{"formula": "Sn2Zn2As3Sb", "sg": "#5", "case": "-2.4% biaxial strain parallel to (001)", "xc": "PET-MAD-S 1.6 (machine-learned potential)", "average volume per atom [Å³ per atom]": 26.0}
{"formula": "NiScLiSi", "sg": "#216", "xc": "Hartree-Fock", "longitudinal wave velocity of the polycrystalline aggregate [km s⁻¹]": 6.755, "S-wave velocity of the polycrystalline material [km s⁻¹]": 4.046, "θD from elastic constants [K]": 550.1}
{"formula": "MoIr5", "sg": "Cmmm", "case": "at 12 GPa", "xc": "r2SCAN+SOC", "electronic DOS in a window of about ±0.2 eV centered on the Fermi energy [states/eV per atom]": 0.666}
{"formula": "K4CsH5", "sg": "#12", "case": "(001) in-plane biaxial strain of -1.5%, no out-of-plane cell relaxation", "xc": "DFT (PBEsol)", "E(ε) − E(0) [meV atom⁻¹]": 1.157, "direction-averaged in-plane stress σip (positive for tension) [GPa]": -0.538}
{"formula": "IrTi3Zr2", "sg": "#166", "xc": "hybrid DFT (HSE06)", "theoretical band gap [eV]": 0.00}
{"formula": "corundum divanadium trioxide", "sg": "#167", "xc": "DFT (LDA)", "electronic DOS in a window of about ±0.2 eV centered on the Fermi energy [states/eV per atom]": 0.745, "spin polarization around the Fermi energy [%]": -6.49, "largest local magnetic moment (spin contribution) [μB]": 0.645, "measured": "ordered moment 1.2 μB (for V)"}
{"formula": "Sc2O2Se", "sg": "P-3m1", "xc": "hybrid DFT (HSE06)", "conduction-band effective mass [m₀]": 0.70}
{"formula": "MoRu3", "sg": "Pmm2", "xc": "TPSS", "electronic DOS in a window of about ±0.2 eV centered on the Fermi energy [states/eV per atom]": 0.913, "avg. Fermi velocity vF [10⁵ m/s]": 4.525}
{"formula": "PbSn2GeSe8", "sg": "#10", "xc": "rVV10", "min. optical phonon freq. at Γ (imag. as negative) [1/cm]": -43.96}
{"formula": "RbRhSe2", "sg": "R3m", "xc": "DFT (PBEsol)", "remark": "without LO-TO splitting", "ω_max(Γ) [1/cm]": 234}
{"formula": "Pd5Fe", "sg": "#189", "xc": "rSCAN", "electronic DOS in a window of about ±0.2 eV centered on the Fermi energy [states/eV per atom]": 0.671, "spin polarization around the Fermi energy [%]": -53.33, "largest local magnetic moment (spin contribution) [μB]": 3.531}
{"formula": "In3Ga2As5", "sg": "Imm2", "xc": "DFT (LDA)", "remark": "doubtful: it includes the strain energy of another functional's geometry", "ΔHf [eV/atom]": -0.24}
{"formula": "SnSiO4", "sg": "#65", "case": "+2% biaxial strain parallel to (010)", "xc": "DFT (r2SCAN)", "E(ε) − E(0) [meV atom⁻¹]": 17.44, "direction-averaged in-plane stress σip (positive for tension) [GPa]": 14.00}
{"formula": "tetragonal yttrium dicarbide", "xc": "PET-OMAD-S (machine-learned potential)", "remark": "without LO-TO splitting", "ω_max(Γ) [1/cm]": 1639}
{"formula": "Zn4Pb2Se4TeS", "sg": "Cm", "xc": "DFT (r2SCAN)", "ΔHf [eV/atom]": -0.64}
{"formula": "In4Cs4PoTe3", "sg": "#107", "xc": "DFT (PBEsol)", "average volume per atom [Å³ per atom]": 42.0}